Computed values

With r²SCAN, we obtain for Cr3FeCo4 in I4/mmm a theoretical band gap Eg of 0.0 eV.

Calculations on CaZr4S8 in No. 166 with r²SCAN yield a theoretical band gap Eg of 0.0 eV.

With r²SCAN, we obtain for CrMn6Co5 in Cmmm a theoretical band gap Eg of 0.0 eV.

With HSE06, we obtain for CN in No. 58 a theoretical band gap Eg of 5.2 eV.

Calculations on Ba2NbS4 in No. 139 with HSE06 yield a theoretical band gap Eg of 0.0 eV.

Calculations on K4AuICl2 in No. 10 with HSE06 yield a theoretical band gap Eg of 3.6 eV.

Calculations on YCrTeO6 in No. 163 with GW (G0W0@r²SCAN) yield a theoretical band gap Eg of 4.2 eV.

With r²SCAN+rVV10, we obtain for SiNCl in No. 29 a theoretical band gap Eg of 6.1 eV.